DFT results

compound	space group	case	observed	method	remark	result
DyUO4	No. 141	-	-	r2SCAN	-	density 10.19 g/cm³; energy above competing phases 23 meV/atom
IrSb2(100) surface	No. 205	-	-	r²SCAN+rVV10	-	surface energy 1.14 J/m²
LuV2O6	C2/m	-	-	HSE06	-	calculated least direct gap 2.52 eV; density 5.79 g/cm³; energy above competing phases 90 meV/atom
RuTaO5	No. 9	-	-	HSE06	-	calculated band gap 1.82 eV
Sc2Hf2TaSi3(312) surface	No. 63	-	-	PBEsol	-	surface energy 1.81 J/m²
La2NiSi	No. 11	-	-	r2SCAN	-	shear modulus 24 GPa; Young's modulus 64 GPa
BaW4N5(112) surface	No. 123	-	-	r²SCAN+rVV10	-	work function 3.89 eV
arsenolite (arsenic trioxide)	-	-	density = 3.865 g/cm³ (arsenolite (cubic), 298 K), cohesive energy = 4.1007 eV per atom (arsenolite, 0 K)	r2SCAN	-	density 3.72 g/cm³; cohesive energy 4.08 eV/atom
TiMoAl2	I4/mmm	(100) surface	-	r2SCAN	-	work function 4.13 eV
Mn20Co59	No. 82	-	-	r2SCAN	-	density 8.30 g/cm³; energy above competing phases 37 meV/atom; cohesive energy 4.42 eV/atom; states at Fermi level 0.60 per eV per atom
CsSc3O5	Pnma	-	-	r²SCAN+rVV10	-	shear modulus 50 GPa; Young's modulus 130 GPa
Rb4NaLa2TaO8	Cmce	-	-	r²SCAN+rVV10	-	density 5.71 g/cm³; energy above competing phases 61 meV/atom; cohesive energy 5.36 eV/atom
Te2Se	No. 186	-	-	r²SCAN+rVV10	-	volume 30.5 Å³ per atom
KLaYPt6	No. 164	-	-	r2SCAN	-	volume 19.5 Å³ per atom
Cu2Cd3Ge2S8	P-4	-	-	r2SCAN	-	volume 21.9 Å³ per atom
RbBiO2	No. 15	-	-	HSE06	-	calculated least direct gap 3.17 eV; calculated band gap with spin-orbit coupling 3.11 eV; density 6.13 g/cm³; energy above competing phases -27 meV/atom
luzonite-type In0.25Ga0.75As(331) surface	-	-	-	r²SCAN+rVV10	may be polar	surface energy 0.95 J/m²
FeTeSe	No. 19	-	-	r2SCAN	-	net moment 0.00 μB per atom
PdIn7V7O28(SO4)	No. 1	-	-	PBEsol	-	shear modulus 40 GPa; Young's modulus 102 GPa
beryllium	No. 194	face: (0 0 1)	-	r²SCAN+rVV10	-	share of the equilibrium shape on {0001} 19 %
AgInGe2O6	C2/c	-	-	HSE06	-	energy of formation -1.46 eV per atom
NbNi2Cu	I4/mmm	(100) surface, no spin	-	r2SCAN	-	surface energy 2.30 J/m²
Ti4ZnN2(001) surface	No. 63	-	-	r2SCAN	-	surface energy 2.28 J/m²
Na2La2Mn2AlO10	I4mm	-	-	r2SCAN	-	volume 11.1 Å³ per atom
LiMgCd2ZnAlS6	No. 1	-	-	r²SCAN+rVV10	-	net moment 0.00 μB per atom
Zr2Ge3	No. 59	-	-	r2SCAN	-	shear modulus 74 GPa; Young's modulus 184 GPa
ThHf2ZrN4	No. 166	-	-	r2SCAN	-	density 11.82 g/cm³; energy above competing phases 35 meV/atom; cohesive energy 7.30 eV/atom; states at Fermi level 0.27 per eV per atom
Hf2NiGe2PS	No. 129	-	-	r2SCAN	-	density 9.27 g/cm³; energy above competing phases 96 meV/atom; cohesive energy 5.42 eV/atom; states at Fermi level 0.35 per eV per atom
Ta2Au2C(0001) surface	No. 164	sites: 2	-	RPA, on RPBE's structures	-	adsorption energy of CO in the RPA -0.51 eV
Pb7PtAl16Se16S16	No. 5	-	-	HSEsol	-	net moment 0.00 μB per atom
La4C9	I-43d	-	-	r²SCAN+rVV10	-	energy of formation -0.27 eV per atom
Li2BeNb2O5	R3m	-	-	r2SCAN	-	calculated band gap 2.01 eV